Computed values

Calculations on a sheet of PbZnSeTe (two layers, turned 180°, Se over Zn) with HSE06+D3 (remark: doubtful) yield an ionization energy of 5.73 eV. Calculations on a sheet of SnAt2 (two layers, parallel, At over Sn) with MGGAC yield an ionization energy of 5.61 eV. Calculations on a two-dimensional crystal of Te$_2$Se with r²SCAN+D3(BJ) (remark: doubtful) yield an ionization energy of 5.84 eV. With r²SCAN+D3(BJ), we obtain for a sheet of SiS2 (two layers, turned 180°, S over S) an ionization energy of 6.73 eV.